First-principles data

Formula, Symmetry, Case, Theory, Remark, Result
Na6AsPSe8, P-4, -, PBE, -, formation enthalpy -0.73 eV atom⁻¹
Cu3Sn, -, "thin film exposing the (0001) face, ≈9 Å thick, Sn → Rh substitution at the outermost Sn sites", PBEsol, doubtful, N(E) within ~0.2 eV of EF 0.355 states/eV per atom
B20 OsSi, -, "point defect Co_Os, 25% Co-doped", HSE06, -, calculated highest occupied to lowest unoccupied eigenvalue gap 0.000 eV; net spin magnetisation per cell 1 Bohr magnetons; largest local magnetic moment (spin contribution) 1.444 Bohr magnetons
Pb6S5Se, C2/m, "(100) surface plane, slab thickness = 6.4 Å", RPBE, -, calculated Eg 0.15 eV
Cr2TiS4, C2/m, -, PBEsol, -, N(E) within ~0.2 eV of EF 0.517 states/eV per atom; degree of spin polarisation around EF 27.20 %; largest local magnetic moment (spin contribution) 2.410 Bohr magnetons
Al2Si2O7, C2/c, "(001) surface plane, slab thickness = 13.2 Å", optB88-vdW, -, ionization potential 7.12 eV
Fe2Co3, C2/m, "(001) surface plane, slab thickness = 7.9 Å", PBEsol, -, N(E) within ~0.2 eV of EF 1.088 states/eV per atom; degree of spin polarisation around EF -61.11 %; largest local magnetic moment (spin contribution) 2.701 Bohr magnetons
InGaSeTe, P3m1, "sheet, 3 layers", PBE+D3(BJ), -, average nearest-neighbor distance 2.646 Å; vertical height h between the lowest and highest atoms 21.75 Å; mean layer spacing 8.279 Å
Pb2SnO3, P2_1/m, "isolated sheet, 1 ML", LDA, -, cleaving energy 0.44 J m⁻²
HfZrN, Pmn21, "neutral Hf vacancy, 24-atom cell, from the pure elements", r²SCAN+SOC, doubtful: it includes the strain energy of another functional's geometry, ΔEf 4.00 eV
Cs12BiSb3, Pm-3m, -, PBE, -, crystallographic density Dx 4.348 g/cm3; average nearest-neighbor distance 4.054 Å; lattice parameter a 9.392 Å; mean Sb–neighbor distance (8 nearest neighbors) 4.058 Å; mean Bi–neighbor distance (8 nearest neighbors) 4.092 Å
W2MoS5Se, -, "neutral point defect S_W (next to 5 S and 1 Se) in a sheet, 27-atom simulation cell", r²SCAN+D3(BJ), doubtful, EA 4.95 eV